crystal & space group & system & method & remark & result & lab value \\
\hline
Y6NiPd2 & #14 & - & DFT (r2SCAN) & - & saturation magnetization 0.044 T; DOS spin polarization at E_F 7 % & - \\
FrCuPuTe3 & #63 & - & r²SCAN+rVV10 & - & Cu 3d electron count per atom (filled states) 9.8; occupied Cu 3d band centre relative to the VBM -2.11 eV; Pu 6d electron count per atom (filled states) 2.5; Pu 5f electron count per atom (filled states) 5.2; occupied Pu 5f band centre relative to the VBM -1.29 eV; Te 5s electron count per atom (filled states) 1.7 & - \\
BaMg2Ga & Cmcm & - & DFT (r2SCAN) & - & mean Bader atomic volume of barium 32.9 Å³; mean Bader atomic volume of magnesium 17.2 Å³; mean Bader atomic volume of gallium 50.1 Å³ & - \\
BN & P-6m2 & - & r²SCAN+rVV10 & - & distance to the convex hull 0.0 meV atom⁻¹; E_coh 6.96 eV atom⁻¹; crystal density 2.34 g/cm^3 & BN (cubic (c-BN), F-43m): density = 3.49 g/cm³; BN (phase not stated): cohesive energy = 306.13 kcal/mol, or 6.6375 eV per atom (single crystal, 0 K) \\
BaSrCu4V4O16 & I-42d & - & hybrid DFT (HSE06) & - & maximum absolute site-projected moment within Cu spheres 0.75 Bohr magnetons & - \\
ThTl & #57 & - & DFT (r2SCAN) & - & volume-normalised absorption cross-section of a small spherical particle in water over 400–700 nm 17 μm²/μm³; volume-normalised absorption cross-section of a small spherical particle in water over 700–1350 nm 3.9 μm²/μm³ & - \\
Ca2Zn17 & #166 & - & DFT (r2SCAN) & metallic, and in good metals electrons carry most of the heat & B/G ratio 1.69; longitudinal acoustic velocity 4.66 km/s; shear-wave speed c_s 2.68 km/s; v_m 2.97 km/s; θ_Debye 353 K; lower limit of lattice thermal conductivity 0.88 W/(m K) & - \\
SrAg4Al9 & #140 & - & DFT (r2SCAN) & metallic, and in good metals electrons carry most of the heat & B/G ratio 4.53; longitudinal acoustic velocity 4.56 km/s; shear-wave speed c_s 1.88 km/s; v_m 2.13 km/s; θ_Debye 240 K; lower limit of lattice thermal conductivity 0.66 W/(m K) & - \\
TlBi3O4I2 & #38 & - & DFT (r2SCAN) & - & Bi 6p electron count per atom (filled states) 1.5; occupied Bi 6p band centre relative to the VBM -3.75 eV; O 2p electron count per atom (filled states) 5.0; occupied O 2p band centre relative to the VBM -3.03 eV; I 5p electron count per atom (filled states) 5.4; occupied I 5p band centre relative to the VBM -1.40 eV & - \\
MnPt3Zn & #15 & - & DFT (r2SCAN) & - & DOS at the Fermi level (SOC included) 0.46 per eV per atom; binding energy per atom relative to free atoms (SOC included) 4.54 eV atom⁻¹ & - \\
MnPdRuO6 & C2/c & 99Ru Mössbauer spectrum & DFT (r2SCAN) & - & Ru isomer shift relative to Ru metal 0.02 mm/s; e²qQ for Ru 0.23 mm/s; electric field gradient V_zz at Ru 3.00 ×10²¹ V/m²; η_Q(Ru) 0.62 & - \\
Na3PbF6 & #146 & - & DFT (r2SCAN) & - & formation energy from the elements -2.66 eV atom⁻¹ & - \\
Zr6GaBi & #200 & - & DFT (r2SCAN) & - & saturation magnetization 0.12 T; DOS spin polarization at E_F 8 % & - \\
Ca2ZrSi4O12 & #11 & - & DFT (r2SCAN) & - & electric field gradient V_zz at Zr -5.03 ×10²¹ V/m²; η_Q(Zr) 0.30; Zr quadrupolar coupling constant C_Q (absolute value) 21.4 MHz; highest ν_NQR(Zr) 6.31 MHz & - \\
C10H8O2 & P21 & - & r²SCAN+rVV10 & - & hole effective mass along the b axis 2.0 mₑ; m_h at 17° to [001] 4.5 mₑ; hole effective mass at 17° from the a* axis 12 mₑ & - \\
LaPtGa4 & Cmcm & - & DFT (r2SCAN) & - & La 5d PDOS at E_F (states/eV/La atom) 0.33; La 4f PDOS at E_F (states/eV/La atom) 0.11; Pt 5d PDOS at E_F (states/eV/Pt atom) 0.15; Ga 4s PDOS at E_F (states/eV/Ga atom) 0.044; Ga 4p PDOS at E_F (states/eV/Ga atom) 0.21 & - \\
ScZrZn2 & P4/mmm & - & DFT (r2SCAN) & - & bare Drude plasma energy 3.38 eV; lowest principal unscreened plasma frequency 3.04 eV; lowest bulk plasmon energy 14.38 eV; solar energy absorption of an opaque layer 48 %; luminous transmittance T_lum for a 10 nm thin film 22 %; width of the hyperbolic region 0.00 eV & - \\
LuSeBr & #59 & - & r²SCAN+rVV10 & - & in-plane electron effective mass 0.66 mₑ; m_e* (DOS) 1.1 mₑ; CB effective density of states at 300 K 2.8e+19 cm^-3; spacing of the two lowest CBs 0.00 eV; valence-band hole effective mass 0.68 mₑ; intralayer hole effective mass 0.45 mₑ & - \\
Ca2Au3Ga & #8 & - & DFT (r2SCAN) & - & worst-axis resistivity scaling figure of merit ρ_0 × λ 25.9 ×10⁻¹⁶ Ω m² & - \\
CaAu4In5 & #12 & - & DFT (r2SCAN) & - & volume-normalised absorption cross-section of a small spherical particle in water over 400–700 nm 12 μm²/μm³; volume-normalised absorption cross-section of a small spherical particle in water over 700–1350 nm 2.8 μm²/μm³ & - \\
Hf3Te & #82 & - & DFT (r2SCAN) & - & Hf 5d electron count per atom (filled states) 3.2; E_F-referenced center of mass of the occupied Hf 5d partial DOS -1.88 eV; Te 5s electron count per atom (filled states) 1.5; E_F-referenced center of mass of the occupied Te 5s partial DOS -13.54 eV; Te 5p electron count per atom (filled states) 4.0; E_F-referenced center of mass of the occupied Te 5p partial DOS -5.55 eV & - \\
BaVO2(PO4) & #14 & - & r²SCAN shifted to the HSE06 gap & - & long-wavelength limit of the optical refractive index n_∞ 1.90; ion-clamped dielectric constant 3.60; real part of the complex refractive index at 589 nm 1.95; zero-frequency electronic birefringence Δn(0) 0.115; birefringence at 589 nm 0.130; Abbe number (ν_d) 25 & - \\
Ti3Pd2Al3 & #71 & - & DFT (r2SCAN) & - & width of the hyperbolic region 0.00 eV; mean imaginary part of the interband dielectric function from 800 to 2500 nm 41 & - \\
Mg2RhIn & #194 & - & DFT (r2SCAN) & - & worst-axis resistivity scaling figure of merit ρ_0 × λ 12.8 ×10⁻¹⁶ Ω m² & - \\